Calculated properties

Calculations on a Ga atom (bonded to 4 O; 2.77 Å from the defect) at an O vacancy holding one H (charge +1; as H on metal; the missing O was bonded to 1 In, 2 Ga and 1 Zn; nearest metals Ga at 1.9 Å, Zn at 2.1 Å, In at 2.3 Å, Ga at 2.5 Å and Ga at 2.9 Å) in non-crystalline InGaZnO4 with r²SCAN (remark: not checked against measurements; a learned potential made the glass; without the cell's charged background, about 0.2 eV higher per unit of positive charge; with the core hole its sign may differ) yield an initial-state Ga 1s binding energy relative to the average for gallium in the defect-free film of 0.02 eV and an initial-state gallium 1s core-electron binding energy minus that of the same atom without the defect of 0.07 eV.